Simulation summary

ωB97M-V/SMD//B3LYP-D4 with no outer waters predicts that [TiO(C3H2O4)(OH)2]²⁻(aq) (distorted square pyramidal, singlet, ligand bound by 2 carboxyl O; ligand, in any protonation state: malonate) has a WBI_min(Ti–O_carboxyl) of 0.38, a highest Ti–O(carboxyl) Wiberg bond order of 0.41, a Wiberg index of the titanium–oxo bond of 1.76, a minimum titanium–hydroxide Wiberg bond index of 0.68 and a highest Wiberg bond index (WBI) between Ti and a hydroxide ligand of 0.75.